First-principles data

Calculations on the Ba-Ca-La-Ni compound BaCa₂LaNi [P4/mmm, no. 123] with WC yield a near-Fermi-level density of states (DOS, window half-width ≈ 0.4 eV) of 1.004 states/eV per atom.
Calculations on HfTiTa₂Ge₂ (hafnium titanium tantalum germanide) [I4mm, no. 107] with PBEsol yield a near-Fermi-level density of states (DOS, window half-width ≈ 0.4 eV) of 0.546 states/eV per atom.
Calculations on Ru3InSiGe [I4/mmm] with LDA yield a near-Fermi-level density of states (DOS, window half-width ≈ 0.4 eV) of 0.495 states/eV per atom.
Calculations on Fe₂As₂O₇ [C2/m, no. 12] (in the unit cell of Fe₂P₂O₇) with PBEsol yield a near-Fermi-level density of states (DOS, window half-width ≈ 0.4 eV) of 0.539 states/eV per atom, a spin polarisation in the vicinity of the Fermi level of -98.17 % and a maximum atom-resolved spin moment of 3.432 Bohr magnetons.
Calculations on Cr [Pm3̄n, no. 223] with r²SCAN+rVV10 yield a near-Fermi-level density of states (DOS, window half-width ≈ 0.4 eV) of 0.715 states/eV per atom.
With r2SCAN, we obtain for Fe2CoGe [C2/m] a near-Fermi-level density of states (DOS, window half-width ≈ 0.4 eV) of 0.647 states/eV per atom, a spin polarisation in the vicinity of the Fermi level of -46.19 % and a maximum atom-resolved spin moment of 2.893 Bohr magnetons.
With WC, we obtain for La2Co4Sb3As [Amm2] a near-Fermi-level density of states (DOS, window half-width ≈ 0.4 eV) of 0.750 states/eV per atom, a spin polarisation in the vicinity of the Fermi level of -34.53 % and a maximum atom-resolved spin moment of 0.866 Bohr magnetons.
With SCAN, we obtain for Rh₃As₂ (rhodium arsenide) [P4̄m2, no. 115] a near-Fermi-level density of states (DOS, window half-width ≈ 0.4 eV) of 0.545 states/eV per atom.
Calculations on the Ni-Mn-Cu compound Ni₄MnCu₃ [Fmm2, no. 42] with LDA yield a near-Fermi-level density of states (DOS, window half-width ≈ 0.4 eV) of 1.124 states/eV per atom, a spin polarisation in the vicinity of the Fermi level of -14.30 % and a maximum atom-resolved spin moment of 3.216 Bohr magnetons.
With BLYP, we obtain for YZn2Ga2 [Fmmm] a near-Fermi-level density of states (DOS, window half-width ≈ 0.4 eV) of 0.320 states/eV per atom.
With BEEF-vdW, we obtain for Sc₂Zr₂FeRuCo₂ [I4mm, no. 107] a near-Fermi-level density of states (DOS, window half-width ≈ 0.4 eV) of 0.551 states/eV per atom.
With rev-vdW-DF2, we obtain for Sn₂PbGeSe₈ [P2/m, no. 10] a near-Fermi-level density of states (DOS, window half-width ≈ 0.4 eV) of 0.549 states/eV per atom.
Calculations on Zr2Nb [Cmcm] with OFR2 yield a near-Fermi-level density of states (DOS, window half-width ≈ 0.4 eV) of 1.391 states/eV per atom.
With SCAN, we obtain for Ba₃GeSn₂O₉ [P3̄m1, no. 164] (in the unit cell of Ba₃PbSn₂O₉) a near-Fermi-level density of states (DOS, window half-width ≈ 0.4 eV) of 0.294 states/eV per atom.
Calculations on ZrNbB₄ (zirconium niobium boride) [Pmmm, no. 47] (superlattice with a 1 + 1 repeat) with HISS+SOC yield a near-Fermi-level density of states (DOS, window half-width ≈ 0.4 eV) of 0.214 states/eV per atom.
Calculations on BaLaZn₂Si₂ (barium lanthanum zinc silicide) [C2/m, no. 12] with HSE06 yield a near-Fermi-level density of states (DOS, window half-width ≈ 0.4 eV) of 0.427 states/eV per atom.